DFT results

Within r²SCAN+rVV10, B2 MgAg (Pm-3m) is found to have a DOS near EF (about ±0.2 eV) of 0.262 states/eV per atom and an avg. Fermi velocity vF of 13.80 10⁵ m/s.
Within GGA-PBE, gamma-MoC (P-6m2) (at 10 GPa) is found to have a DOS near EF (about ±0.2 eV) of 0.206 states/eV per atom, an avg. Fermi velocity vF of 5.773 10⁵ m/s and a relative enthalpy ΔH (vs. NiAs-type) of -163.1 meV atom⁻¹.
Within GGA-PBE, orthorhombic ordered Hf0.75Ti0.25C (Cmmm) (shear strain of +1.5% between the [010] and [100] directions) is found to have a DOS near EF (about ±0.2 eV) of 0.145 states/eV per atom, an E(ε) − E(0) of 1.414 meV atom⁻¹ and a tangential stress of 2.498 GPa.
Within r²SCAN, tetragonal VCoB2 (I-4m2) (same cell size and shape as MnCoB2) is found to have a DOS near EF (about ±0.2 eV) of 0.400 states/eV per atom.
tetragonal LaRh2As2 (P4/nmm) (+1.5% biaxial strain parallel to (001), zero out-of-plane strain) was studied in vdW-DF, where its DOS near EF (about ±0.2 eV) equals 0.865 states/eV per atom, its E(ε) − E(0) equals 6.502 meV atom⁻¹ and its average of the two in-plane principal stresses (tension taken as positive) equals 3.132 GPa.
Ti3Ni3Al2 (Pm) (-1% uniaxial strain along [001]) was studied in GGA-PBE, where its DOS near EF (about ±0.2 eV) equals 0.884 states/eV per atom.
Within LDA, monoclinic NbSnSe2Te2 (P2/m) is found to have a DOS near EF (about ±0.2 eV) of 0.445 states/eV per atom.
hexagonal ordered Si0.5Ge0.5 (P63/mmc) was studied in LDA, where its DOS near EF (about ±0.2 eV) equals 0.346 states/eV per atom, its avg. Fermi velocity vF equals 11.73 10⁵ m/s and its energy relative to wurtzite equals 253.1 meV atom⁻¹.
A two-dimensional crystal of WMoTe2S2 (in-plane εxx = εyy = +4.8%) was studied in optB88-vdW, where its DOS near EF (about ±0.2 eV) equals 0.328 states/eV per atom, its E(ε) − E(0) equals 56.59 meV atom⁻¹ and its mean in-plane 2D stress (positive = tensile) equals 4.871 N/m.
Within GGA-PBE, Na6CS (P-6m2) is found to have a DOS near EF (about ±0.2 eV) of 0.226 states/eV per atom.
orthorhombic barium monosilicide (Cmcm) (+3% isotropic strain within the (001) plane) was studied in PBE+D3(BJ)+SOC, where its DOS near EF (about ±0.2 eV) equals 0.385 states/eV per atom.
Within GGA-PBE, L12 ScIr3 is found to have a DOS near EF (about ±0.2 eV) of 1.060 states/eV per atom and an avg. Fermi velocity vF of 3.875 10⁵ m/s.
Within rev-vdW-DF2, CrNiAs2Se6 (C2) is found to have a DOS near EF (about ±0.2 eV) of 0.280 states/eV per atom, a spin polarization around the Fermi energy of -11.82 % and a highest spin moment of any atom of 2.379 μB.
Within r²SCAN+rVV10, tetragonal FeTe (P4/nmm) is found to have a DOS near EF (about ±0.2 eV) of 0.564 states/eV per atom, an avg. Fermi velocity vF of 4.009 10⁵ m/s, a spin polarization around the Fermi energy of 25.56 % and a highest spin moment of any atom of 2.588 μB. As measured, it has an ordered moment of 2 μB (for Fe, approximate value, slight excess Fe, neutron diffraction).
hexagonal close-packed elemental ruthenium (under 4 GPa pressure) was studied in rSCAN, where its DOS near EF (about ±0.2 eV) equals 0.776 states/eV per atom.
B2 nickel monoaluminide (Pm-3m) (under 10 GPa pressure) was studied in SCAN, where its DOS near EF (about ±0.2 eV) equals 0.380 states/eV per atom and its avg. Fermi velocity vF equals 7.752 10⁵ m/s.
Within r²SCAN, trigonal ZrMoCN (P3m1) (uniaxial strain ∥ [0001]: -1.5%) is found to have a DOS near EF (about ±0.2 eV) of 0.638 states/eV per atom, an avg. Fermi velocity vF of 3.178 10⁵ m/s, an E(ε) − E(0) of 1.004 meV atom⁻¹ and a tension-positive uniaxial stress of -2.294 GPa.
orthorhombic FeNiB (Fmmm) was studied in SCAN, where its DOS near EF (about ±0.2 eV) equals 0.553 states/eV per atom, its spin polarization around the Fermi energy equals -41.31 % and its highest spin moment of any atom equals 2.305 μB.
Within LDA, tetragonal barium ferroniobate (P4/mmm) (initial space group Amm2) is found to have a DOS near EF (about ±0.2 eV) of 0.262 states/eV per atom, a spin polarization around the Fermi energy of -42.85 %, a highest spin moment of any atom of 3.319 μB and an energy per atom referenced to the P4/mmm structure of 0.00 meV atom⁻¹.
Within r²SCAN, trigonal ordered InP0.5Sb0.5 (P3m1) (under 3 GPa pressure) is found to have a DOS near EF (about ±0.2 eV) of 0.017 states/eV per atom.
hexagonal cobalt monoselenide (P63/mmc) (uniaxial strain ∥ [0001]: -2.4%) was studied in LDA, where its DOS near EF (about ±0.2 eV) equals 0.909 states/eV per atom.
cubic AuCd3 (Pm-3m) (-1.6% isotropic strain within the (001) plane) was studied in GGA-PBEsol, where its DOS near EF (about ±0.2 eV) equals 0.283 states/eV per atom, its E(ε) − E(0) equals 2.767 meV atom⁻¹ and its average of the two in-plane principal stresses (tension taken as positive) equals -1.486 GPa.
Within GGA-PBEsol, hexagonal PtVSi (P63/mmc) (-1.5% isotropic strain within the (0001) plane) is found to have a DOS near EF (about ±0.2 eV) of 0.897 states/eV per atom, a spin polarization around the Fermi energy of 11.92 %, a highest spin moment of any atom of 0.346 μB, an E(ε) − E(0) of 9.314 meV atom⁻¹ and an average of the two in-plane principal stresses (tension taken as positive) of -7.365 GPa.
L12 Pt3Ga (uniaxial strain ∥ [111]: -0.75%) was studied in GGA-PBEsol, where its DOS near EF (about ±0.2 eV) equals 0.621 states/eV per atom, its avg. Fermi velocity vF equals 3.550 10⁵ m/s, its E(ε) − E(0) equals 0.789 meV atom⁻¹ and its tension-positive uniaxial stress equals -2.241 GPa.
Within GGA-PBE, Zr3AlN (Cmcm) (-1.5% biaxial strain in the (001) plane) is found to have a DOS near EF (about ±0.2 eV) of 0.606 states/eV per atom, an E(ε) − E(0) of 7.172 meV atom⁻¹ and an average of the two in-plane principal stresses (tension taken as positive) of -4.298 GPa.
Within RPBE, tetragonal Ir2Pd (I4/mmm) is found to have a DOS near EF (about ±0.2 eV) of 1.329 states/eV per atom.
Ti3W3Sb2 (R32) was studied in GGA-PBEsol, where its DOS near EF (about ±0.2 eV) equals 0.473 states/eV per atom.
Within GGA-PBE, tetragonal BaPd2PSb (P4mm) (-1% isotropic strain within the (001) plane) is found to have a DOS near EF (about ±0.2 eV) of 0.423 states/eV per atom, an E(ε) − E(0) of 1.840 meV atom⁻¹ and an average of the two in-plane principal stresses (tension taken as positive) of -1.131 GPa.
monoclinic InSbTe3 (C2/m) was studied in r²SCAN+D3(BJ) (remark: doubtful), where its DOS near EF (about ±0.2 eV) equals 0.243 states/eV per atom.
Within GGA-PBEsol, VAl3 (I4/mmm) (on the lattice of TaAl3) is found to have a DOS near EF (about ±0.2 eV) of 0.240 states/eV per atom and an avg. Fermi velocity vF of 2.057 10⁵ m/s.
Within LAK, hexagonal palladium monoantimonide (P63/mmc) (hexagonal wurtzite as starting point) is found to have a DOS near EF (about ±0.2 eV) of 0.680 states/eV per atom and an energy per atom referenced to the P63/mmc structure of 192.6 meV atom⁻¹.
tetragonal Pb4CI4 (I4/mmm) (same cell size and shape as Ca4CI4) was studied in GGA-PBEsol, where its DOS near EF (about ±0.2 eV) equals 0.276 states/eV per atom.